First-principles data

compound  symmetry  system  theory  result
monoclinic HfMo6S14I4Br2Cl6  C2/m, no. 12  -  r2SCAN+rVV10  net magnetic moment μ 0.0 μB/atom
rhombohedral distrontium nitride  R-3m, no. 166  -  r2SCAN+rVV10  formation energy -0.7 eV per atom
monoclinic copper metagermanate  C2/m, no. 12  -  r2SCAN+U+rVV10  maximum atomic magnetic moment μ_max 0.74 μB; ferromagnetic stabilization energy relative to the lowest competing magnetic order -11.6 meV per magnetic atom
rhombohedral Hf5S8  R-3m, no. 166  (0001) slab, slab: large  BEEF-vdW, on RPBE's structures  H adsorption energy (BEEF-vdW) -1.01 eV